amorphous Al<sub>2</sub>O<sub>3</sub> with 7.2 F per nm², with adsorbed TiCl<sub>4</sub>, 0.90 intact molecules per nm² / RPA+rSE@PBEsol//r2SCAN+rVV10 (remark: not checked against measurements; partly dissociated, with a bond stretched by over 18%; one small patch, and a learned potential made the glass; the surface is metastable, as it has a lower form; a bond of the surface opens) / adsorption energy (negative if bound): -1.49 eV
CH<sub>4</sub> on Si(110) whose top Si atoms each carry one H, 0.80 intact molecules per nm² / ωB97M-V//r2SCAN+rVV10 (remark: not checked against measurements) / adsorption energy (negative if bound): -0.12 eV